Computed values

We ran r2SCAN+rVV10//rev-vdW-DF2 on the reaction BHN(C(CH3)(NCH3))(CH3)* → BN(C(CH3)(NCH3))(CH3)* + H* on Ru(0001) (remark: not checked against measurements) and found that its ΔE$_{rxn}$ (species adsorbed separately) is -0.06 eV. We ran PBEsol on r2SCAN+rVV10 geometries on an unsupported slab model of β-Ga$_{2}$O$_{3}$(100) built from 6 cation layers of the C2/m crystal (clean surfaces, biaxial strain ε = -2%, indices of the 12.2 × 3.0 × 5.8 Å bulk cell) (remark: not checked against measurements) and found that its surface energy γ (mean of both faces, relative to the equally strained crystal) is 0.5 J m-2, its energy relative to the bulk β (C2/m) phase without strain is 109.1 meV per cation, its energy of the equally strained crystal that it was cut from relative to the bulk β (C2/m) phase without strain is 17.7 meV per cation and its size of the vacuum-level shift from one face to the other is 0.00 eV. We ran ωB97M-V/SMD//B3LYP-D4 with no outer waters on the aqueous conversion of [MoO3(C6H4NO2)(H2O)]⁻ (distorted octahedral, singlet, ligand bound by 1 carboxyl O and 1 ring N) to [MoO3(C6H4NO2)]⁻ (trigonal bipyramidal, singlet, ligand bound by 1 carboxyl O and 1 ring N) (balanced by liquid water; ligand, in any protonation state: picolinate) (remark: not checked against measurements) and found that its standard Gibbs energy difference (products − reactants) at 25 °C is -3.8 kJ/mol. When the gas-phase dissociative electron attachment e⁻ + tBuCHO → (CH3)2CCHO + CH3⁻ (parent molecule: 2,2-dimethylpropanal) is calculated with r2SCAN-D4//ωB97X-D3(BJ) (remark: not checked against measurements), the thermodynamic threshold energy at 0 K is 2.83 eV. When an O atom (bonded to 2 In and 1 Zn; 2.97 Å from the defect) at an O vacancy holding one H (charge +1; as H on metal; the missing O was bonded to 2 In, 1 Ga and 1 Zn; nearest metals In at 2.0 Å, Zn at 2.1 Å, Ga at 2.2 Å, In at 2.8 Å and Zn at 3.2 Å) in amorphous InGaZnO4 is calculated with HSE06 on r2SCAN geometries (remark: such values missed their lab check; a learned potential made the glass), the ¹⁷O quadrupolar coupling constant C_Q is 5.78 MHz. When an O atom (bonded to 1 Ti at 1.78 Å and 1 Hf at 1.96 Å with an angle of 127°; 1.6 Å into the monoclinic HfO2(010) from the electrode's outer plane) in a stack of m-HfO$_{2}$(010) with TiN(001) top and bottom electrodes and 7.5 additional O atoms per nm² is calculated with r2SCAN meta-GGA (remark: one small model of the interface), the topological (Bader) charge of O in the ground state is -1.16 e and the electron gain on the core-hole atom in bands within about 1 eV of the Fermi level is -0.01. We ran harmonic transition-state theory on optB88-vdW//rev-vdW-DF2 on the NH$_{3}$* + Br* -> NH$_{2}$* + HBr* step on the Al-terminated Al$_{3}$Ti(110) slab (remark: the same calculation in rev-vdW-DF2 missed its lab check on barriers; a lower path, on which other bonds change too, may exist) and found that its log10 k$_{b}$ (s⁻¹ per site, unit coverages) at 300 °C is 8.7. We ran optB88-vdW on rev-vdW-DF2 geometries on an ordered monolayer of the aminosilane C16H37NSi (O-H* + R-SiMe2(NMe2) → O-SiMe2R* + HNMe2, R = dodecyl) on α-quartz SiO2(0001) with 9.7 geminal silanols per nm² (2.44 molecules per nm², 2 per cell) (remark: this kind of calculation missed its lab check; such changes were mostly too negative) and found that its coating-induced vacuum level shift without band bending is -0.98 eV. When e + NbFCl → F + NbCl+ + 2e (dissociative ionization, gas phase) is calculated with CCSD(T)//ωB97X-D3(BJ) (remark: not checked against measurements), the thermodynamic threshold energy at 0 K is 13.71 eV. We ran r2SCAN-D4//ωB97X-D3(BJ) on the homogeneous gas reaction SiBr$_{4}$ + SiCl$_{2}$ → SiBr$_{3}$SiBrCl$_{2}$ (bond insertion) and found that its heat of reaction ΔH at 298 K is -167.7 kJ/mol. We ran ωB97M-V/SMD//B3LYP-D4 on the first intermediate in the aqueous cleavage of the Si-N bond of Si(NH2)3-NH2 (a cluster model of silicon nitride) by HF with HCl (3 further explicit waters, etchant at 1 mol/L, its parts already together, associative path; at this point: adduct) and found that its bond order (Wiberg) of the Si–N linkage to the departing fragment is 0.78, its intrinsic atomic orbital partial charge on the central silicon atom is 1.78 e, its charge of the departing N atom in the intrinsic atomic orbital basis is -1.02 e and its Si-F Wiberg bond order (new bond) is 0.56. When the fluorine–nickel neutral-atom pair in isolation (positive sign corresponds to δ+ on Ni, lowest electronic state obtained) is calculated with scalar-relativistic r2SCAN, the dipole moment at a separation of 0.125 Å is -0.51 D, the dipole moment at a separation of 0.15 Å is 0.19 D, the dipole moment at a separation of 0.2 Å is 0.61 D, the dipole moment at a separation of 0.25 Å is 0.71 D, the dipole moment at a separation of 0.3 Å is 0.81 D and the dipole moment at a separation of 0.35 Å is 0.82 D. We ran ωB97M-V/C-PCM//B3LYP-D4 with no outer waters on the aqueous equilibrium [MoO2F2(OH)]⁻ + HF ⇌ [MoO2F3(H2O)]⁻ (remark: not checked against measurements, and ωB97M-V/SMD's mean absolute error on binding constants is 8.1 log units) and found that its decimal logarithm of the equilibrium constant K at 25 °C is 6.7. When a Si vacancy (V$_{Si}$) in TiSi$_{2}$ in No. 63 (Si site, Wyckoff 4c, nearest neighbor Si, d$_{NN}$ = 2.51 Å) is calculated with LAK + defect scattering theory (remark: not checked against measurements), the direction-averaged residual resistivity per atomic percent in the dilute limit is 43.4 μΩ cm per at.%. When a Si dangling bond (backed by three Si, a centre of the Pb family) with P in place of the Si (charge 0; 0.8 Å into the Si from the interface; nearest its centre are P at 0.0 Å, Si at 2.2 Å and Si at 2.3 Å) in a stack of Si(001)–SiO$_{2}$ interface model 3 is calculated with PBEsol on HSE06 geometries (remark: atoms' shifts narrowly missed their lab check; one small model of the interface), the Si 2p ΔBE due to the defect (initial state, single atom, r = 2.2 Å from the defect centre) is 0.25 eV, the defect-induced Si 2p core-level binding energy shift (initial-state approximation, mean of 2 atoms at 2.3 Å from the defect centre) is 0.33 eV, the O 1s ΔBE due to the defect (initial state, single atom, r = 3.0 Å from the defect centre) is 0.04 eV, the O 1s ΔBE due to the defect (initial state, single atom, r = 3.3 Å from the defect centre) is 0.04 eV, the Si 2p ΔBE due to the defect (initial state, single atom, r = 3.6 Å from the defect centre) is 0.00 eV and the O 1s ΔBE due to the defect (initial state, single atom, r = 3.6 Å from the defect centre) is -0.04 eV. When a polar o-phase (Pca21) HfO$_{2}$ (101) film with 8 layers of metal ions and vacuum on both sides (c as the polar axis, 1×2 slab, 1 O²⁻ removed from the negative side and placed on the positive side in each 73 Å² cell) is calculated with r2SCAN+rVV10 (remark: not checked against measurements), the average metal–oxygen bond distance for O bonded to 2 cations at the positively poled surface is 1.99 Å, the average q$_{Bader}$ of O bound to 2 cations (P+ face) is -1.26 e, the average metal–oxygen bond distance for O bonded to 3 cations at the positively poled surface is 2.11 Å and the average q$_{Bader}$ of O bound to 3 cations (P+ face) is -1.32 e. We ran r2SCAN meta-GGA on a complex of an O vacancy and Li replacing Zn (V$_{O}$–Li$_{Zn}$) in wurtzite ZnO in No. 186 (charge state -1) (remark: such values missed their lab check, which had only other elements) and found that its initial-state Zn 2p core-level binding-energy shift relative to the perfect crystal, averaged over 3 atoms 2.3 Å from the defect center is 0.50 eV, its Zn 2p XPS binding energy shift from the pristine host (initial-state approximation, one atom 3.3 Å away from the defect center) is -0.45 eV, its initial-state Zn 2p core-level binding-energy shift relative to the perfect crystal, averaged over 2 atoms 3.7 Å from the defect center is -0.44 eV and its initial-state Zn 2p core-level binding-energy shift relative to the perfect crystal, averaged over 2 atoms 4.0 Å from the defect center is -0.42 eV. When the gas-phase ion-pair formation e⁻ + RuI2(CO)4 → RuI2(CO)3⁻ + CO⁺ + e⁻ is calculated with ωB97M-V//ωB97X-D3(BJ) (remark: not checked against measurements), the thermodynamic threshold energy at 0 K is 12.61 eV. We ran scalar-relativistic PBE0 on the sulfur–niobium neutral-atom pair in isolation (lowest-energy state found, classical scattering from the repulsive branch, as a function of c.m. collision energy) (remark: not checked against measurements) and found that its transport cross-section σ$_{tr}$ at E = 100 eV is 3.88 Å², its transport cross-section σ$_{tr}$ at E = 300 eV is 2.37 Å², its transport cross-section σ$_{tr}$ at E = 1000 eV is 1.17 Å² and its transport cross-section σ$_{tr}$ at E = 3000 eV is 0.561 Å². When atomic O coadsorbed with 2.9 preadsorbed CH$_{2}$CHCH$_{2}$ per nm² on Ir(111) (slab area 1.03 × 10⁻¹⁴ cm² per cell) is calculated with rev-vdW-DF2, the net QTAIM charge on the adsorbate is -0.82 e, the work function change upon adsorption, ΔΦ is 0.10 eV and the ω$_{max}$ of the adsorbate (harmonic) is 485 1/cm. When the aqueous cleavage of the Ge-H bond of GeH(GeH3)2-H (a cluster model of germanium) by OH⁻ with N(CH3)4⁺ (microsolvated by 3 additional H2O, c(preassociated etchant) = 1 mol/L, direct path without an adduct) is calculated with ωB97M-V/SMD//B3LYP-D4 (remark: this method missed its lab check; in ωB97M-V/SMD it lies below a neighboring minimum, so is no barrier from that side), the ΔG of TS2 vs. separated reactants (H transfer, 25 °C) is 108.3 kJ/mol. We ran B2GP-PLYP-D3(BJ)//ωB97X-D3(BJ) on the gas-phase dissociative ionization e⁻ + GaMe(hfac) → Ga(hfac)⁺ + CH3 + 2 e⁻ (hfac: hexafluoroacetylacetonato) (remark: not checked against measurements) and found that its thermodynamic threshold energy at 0 K is 10.34 eV. We ran B2GP-PLYP-D3(BJ)//ωB97X-D3(BJ) on the dissociative (e,2e) reaction of gas-phase YI$_{2}$ leading to neutral YI and the I⁺ ion (remark: not checked against measurements; includes a large, rough spin-orbit shift) and found that its thermodynamic threshold energy at 0 K is 13.98 eV. When an I atom (bonded to 3 Mo of the surface; one of 2 alike) of reacted SiH2I2 (split into SiH2 (on O) and 2 × I (on Mo)) on O(2×1)/Mo(110) with threefold-hollow adsorption at θ_O = 0.5 (at a coverage of 0.89/nm²) is calculated with PBEsol ΔSCF on r2SCAN+rVV10 geometries (remark: not checked against measurements; other products may be lower), the chemical shift of the iodine 3d5/2 binding energy relative to iodine bonded to silicon in SiH$_{2}$I$_{2}$ vapour, corrected by adding the work function of the adsorbate-free surface is -1.81 eV. When the etch step *Al + *OH + HF(g) + NH3(g) → *Al-F + H2O(g) + NH3(g) (HF turning OH into H2O, with NH3 as the proton's relay) on hydroxylated α-Al2O3(0001), with 15.3 bridging OH per nm² (1.37 nm² cell) is calculated with RPBE//r2SCAN+rVV10 (remark: not checked against measurements; a lower path may exist; a surface atom is also pulled from its site), the activation energy from the adsorbed state is 1.88 eV, the ΔE$_{TS}$ (relative to the separated reactants) is 1.24 eV and the E$_{TS}$ − E$_{intermediate}$ for the reverse step is 0.64 eV. When the H⁻ + SiHI dissociation channel of isolated SiH$_{2}$I⁻ is calculated with ωB97M-V//ωB97X-D3(BJ) (remark: not checked against measurements), the energy of dissociation at 0 K is 3.89 eV. When Al:Hf$_{0.5}$Zr$_{0.5}$O$_{2}$, tetragonal P42/nmc, 6.25% cation-site substitution with 1.56% compensating and 1.56% additional uncompensated O-site vacancies (unstressed, disorder represented by a single Hf$_{15}$Zr$_{15}$Al$_{2}$O$_{62}$ quasirandom cell) is calculated with DFT-LDA (remark: the same calculation in r2SCAN+rVV10 missed its lab check; the cell is held, and may deform if free; linear only in small fields; functionals disagree widely), the orientationally averaged static dielectric constant, clamped cell is 43.8, the smallest principal component of the clamped static dielectric tensor is 20.6, the middle eigenvalue of the static dielectric tensor at fixed strain is 47.1 and the greatest principal value of the static relative permittivity tensor at zero strain change is 63.8. When Os at a substitutional site (Os$_{Ge}$) in diamond-cubic Ge (N↑ − N↓ equivalent to 0 μB at q = 0 and 1 μB at q = -1) is calculated with HSE06 hybrid DFT (remark: such energies were too low in their lab check), the vertical absorption energy for exciting an electron from the defect at charge -1 to the conduction band is 0.12 eV and the vertical transition energy for radiative hole capture, initial charge state -1 is 0.67 eV. We ran scalar-relativistic r2SCAN on the scandium–tellurium neutral-atom pair in isolation (lowest-energy electronic solution found) and found that its excitation energy from the lowest to the next electron configuration found at 1.4 Å is 0.20 eV, its excitation energy from the lowest to the next electron configuration found at 1.5 Å is 0.11 eV, its excitation energy from the lowest to the next electron configuration found at 1.6 Å is 0.36 eV, its excitation energy from the lowest to the next electron configuration found at 1.8 Å is 0.94 eV, its excitation energy from the lowest to the next electron configuration found at 2 Å is 0.93 eV and its excitation energy from the lowest to the next electron configuration found at 2.2 Å is 0.79 eV. We ran CCSD(T)//PBE0-D3(BJ) on the gas-phase reaction NbCl5(CO) → NbCl5 + CO (remark: not checked against measurements) and found that its BDE at 298 K is 29.6 kJ/mol. When Ta(CH3C(CH2)(CH3)N) adsorbed on Al-terminated Al3Ta(110) is calculated with r2SCAN+rVV10//rev-vdW-DF2 (remark: the same calculation in rev-vdW-DF2 missed its lab check), the E$_{form}$ using solid Ta and CH$_{4}$, NH$_{3}$ and H$_{2}$ gases as references is 4.11 eV. When O interstitial in an amorphous In-Zn mixed oxide (In:Zn = 1:1 by moles of metal) (at a site where it rests at charge 0 as a peroxide ion, with O bonded to Zn at 1.98 Å, Zn at 2.10 Å, In at 2.62 Å, and O bonded to Zn at 2.03 Å, In at 2.11 Å) is calculated with DD-PBE0 (remark: a learned potential made the glass; not checked against measurements, and a related check on crystals missed; a single hole may be bound too weakly; one site in one model), the trap depth E$_{c}$ − E$_{t}$ (0/1−) is 0.20 eV, the trap depth E$_{c}$ − E$_{t}$ (1−/2−) is 1.36 eV, the acceptor ionization energy (0/1−) is 2.33 eV and the trap level E$_{t}$ − E$_{v}$ (1−/2−) is 1.17 eV.